{"formula": "ScTiNi2", "sg": "P4/mmm", "xc": "HSE06", "calculated band gap E_g [eV]": 0.00}